We ran r2SCAN meta-GGA on a Zn atom (bonded to 4 O; 2.66 Å from the defect) at an O vacancy (charge +2; the missing O was bonded to 1 In and 2 Ga; nearest metals Ga at 2.0 Å, In at 2.1 Å, Ga at 2.3 Å, Zn at 2.7 Å and In at 3.4 Å) in non-crystalline In–Ga–Zn oxide with [In]:[Ga]:[Zn] = 3:1:1 (remark: such values missed their lab check; a learned potential made the glass) and found that its quadrupole coupling C_Q of ⁶⁷Zn is -15.1 MHz and its field-gradient asymmetry η is 0.65. When N2 adsorbed on the W(110) surface is calculated with detailed balance with unit sticking on r2SCAN+rVV10//rev-vdW-DF2 (remark: the same calculation in rev-vdW-DF2 missed its lab check on binding energies), the log10 of the desorption rate constant in s⁻¹ (200 °C) is -5.1, the log10 of the desorption rate constant in s⁻¹ (300 °C) is -1.4 and the log10 of the desorption rate constant in s⁻¹ (400 °C) is 1.2.